| crystal | system | theory | remark | result |
|---|---|---|---|---|
| neutral Ga–As bond hydrolysis in Ga(OH)2(H2O)–AsH2 (GaAs cluster model) in water | 6 further explicit waters, in pure water, hydrolysis | ωB97M-V/SMD//B3LYP-D4 | this method missed its lab check; the metal has fewer neighbors than in many solids, so may react far more easily than its film; the metal may hold too few waters; ωB97M-V's barriers on metals are below measured ones | effective activation Gibbs energy at 25 °C (maximum rise above the lowest preceding minimum, reactants included) 78.7 kJ mol⁻¹; log10 of the reaction rate per bond in 1/s from the Eyring equation for pure water at 25 °C -1.0 |
| the aqueous cleavage of the Si-O bond of Si(CH2NH2)(OH)2-OSiH3 (a cluster model of a low-k film or a silane's monolayer) by HF2⁻ | 3 further explicit waters, etchant at 1 mol/L, associative path | PBE0-D3(BJ)/SMD//B3LYP-D4 | this method missed its lab check | effective activation Gibbs energy at 25 °C (maximum rise above the lowest preceding minimum, reactants included) 46.3 kJ mol⁻¹; common logarithm of the transition-state theory (TST) rate per bond per second in 1 molar etchant at 25 °C 4.7 |
| aqueous oxidation of the Si-H bond of SiH(SiH3)2-H (a cluster model of silicon) by H2O2 with F⁻ | 3 further explicit waters, etchant at 1 mol/L, its parts already together, multistep oxidation | LC-ωPBE-D3(BJ)/SMD//B3LYP-D4 | this method missed its lab check | effective activation Gibbs energy at 25 °C (maximum rise above the lowest preceding minimum, reactants included) 148.9 kJ mol⁻¹; log10 of the Eyring rate constant per bond (s⁻¹) at 25 °C and 1 M preassociated etchant -13.3 |
| aqueous oxidation of the Ge-Ge bond of GeH3-GeH3 (a cluster model of germanium) by peracetic acid | 3 further explicit waters, etchant at 1 mol/L, one-step oxidation | ωB97M-V/SMD//B3LYP-D4 | this method missed its lab check; B3LYP-D4 and ωB97M-V disagree, so the saddle may be misplaced; probably too high, as this functional overestimates saddles with a long O-O bond; ωB97M-V's barriers for Ge and SiGe are far above those from measured etch rates | effective activation Gibbs energy at 25 °C (maximum rise above the lowest preceding minimum, reactants included) 156.3 kJ mol⁻¹; common logarithm of the transition-state theory (TST) rate per bond per second in 1 molar etchant at 25 °C -14.6; log k2 (Eyring, per bond, k2 in M⁻¹ s⁻¹, 25 °C, infinite dilution) -14.6 |
| aqueous Si–Si hydrolysis of the silicon model cluster Si(OH)F2–SiH3 | 3 further explicit waters, in pure water, an alternative to the lowest path found, associative path | ωB97M-V/C-PCM//B3LYP-D4 | this method missed its lab check | effective activation Gibbs energy at 25 °C (maximum rise above the lowest preceding minimum, reactants included) 111.3 kJ mol⁻¹ |
| oxidation by aqueous peracetic acid (PAA) of the Ge–Ge bond in germanium modeled as a Ge(GeH3)(OH)2–GeH3 cluster | 3 further explicit waters, etchant at 1 mol/L, multistep oxidation | ωB97M-V/SMD//B3LYP-D4 | this method missed its lab check; ωB97M-V's barriers for Ge and SiGe are far above those from measured etch rates | effective activation Gibbs energy at 25 °C (maximum rise above the lowest preceding minimum, reactants included) 116.1 kJ mol⁻¹; common logarithm of the transition-state theory (TST) rate per bond per second in 1 molar etchant at 25 °C -7.6; log k2 (Eyring, per bond, k2 in M⁻¹ s⁻¹, 25 °C, infinite dilution) -7.6 |
| aqueous reaction Si(OH)3-NH2 + NH2O⁻ (Si–N scission, SiN_x cluster model) | 3 further explicit waters, etchant at 1 mol/L, associative path | ωB97M-V/SMD//B3LYP-D4 | this method missed its lab check; ωB97M-V's Si-N barriers are far below those from measured etch rates | effective activation Gibbs energy at 25 °C (maximum rise above the lowest preceding minimum, reactants included) 44.7 kJ mol⁻¹; common logarithm of the transition-state theory (TST) rate per bond per second in 1 molar etchant at 25 °C 5.0; log k2 (Eyring, per bond, k2 in M⁻¹ s⁻¹, 25 °C, infinite dilution) 8.7 |
| aqueous cleavage of the Si-C bond of Si(OH)3-CH=CH2 (a cluster model of a low-k film, as made or after a plasma) by water | 3 further explicit waters, in pure water, direct path with no adduct | PBE0-D3(BJ)/SMD//B3LYP-D4 | this method missed its lab check; a lower path may exist | effective activation Gibbs energy at 25 °C (maximum rise above the lowest preceding minimum, reactants included) 159.1 kJ mol⁻¹; log10 of the reaction rate per bond in 1/s from the Eyring equation for pure water at 25 °C -15.1 |
| the aqueous cleavage of the Zr-N bond of ZrF3-NHZr(OH)3 (a cluster model of the oxidised surface of a nitride of Zr) by HF with H3O⁺ | 3 further explicit waters, etchant at 1 mol/L, its parts already together, a path on which the metal first binds the new group | PBE0-D3(BJ)/SMD//B3LYP-D4 | this method missed its lab check; the metal has fewer neighbors than in many solids, so may react far more easily than its film; the metal may hold too few waters; ωB97M-V's barriers on metals are below measured ones; forms with a further bridge, which can be much lower, were left out | effective activation Gibbs energy at 25 °C (maximum rise above the lowest preceding minimum, reactants included) 59.0 kJ mol⁻¹; log10 of the Eyring rate constant per bond (s⁻¹) at 25 °C and 1 M preassociated etchant 2.5 |
| F⁻-induced Ge–Si bond scission in the SiGe model cluster Ge(OH)3-SiH3 in water | 3 further explicit waters, etchant at 1 mol/L, associative path | ωB97M-V/SMD//B3LYP-D4 | this method missed its lab check; ωB97M-V's barriers for Ge and SiGe are far above those from measured etch rates | effective activation Gibbs energy at 25 °C (maximum rise above the lowest preceding minimum, reactants included) 140.9 kJ mol⁻¹; common logarithm of the transition-state theory (TST) rate per bond per second in 1 molar etchant at 25 °C -11.9; log k2 (Eyring, per bond, k2 in M⁻¹ s⁻¹, 25 °C, infinite dilution) -11.9 |
| Si-Si scission by HF2⁻(aq) (Si model cluster: Si(SiH3)F2-SiH3) | 3 further explicit waters, etchant at 1 mol/L, associative path | ωB97M-V/C-PCM//B3LYP-D4 | this method missed its lab check | effective activation Gibbs energy at 25 °C (maximum rise above the lowest preceding minimum, reactants included) 66.1 kJ mol⁻¹; common logarithm of the transition-state theory (TST) rate per bond per second in 1 molar etchant at 25 °C 1.2 |
| the aqueous cleavage of the Ge-Si bond of GeH3-SiH3 (a cluster model of SiGe) by HF | 3 further explicit waters, etchant at 1 mol/L, direct path with no adduct | LC-ωPBE-D3(BJ)/SMD//B3LYP-D4 | this method missed its lab check; ωB97M-V's barriers for Ge and SiGe are far above those from measured etch rates | effective activation Gibbs energy at 25 °C (maximum rise above the lowest preceding minimum, reactants included) 177.5 kJ mol⁻¹; common logarithm of the transition-state theory (TST) rate per bond per second in 1 molar etchant at 25 °C -18.3 |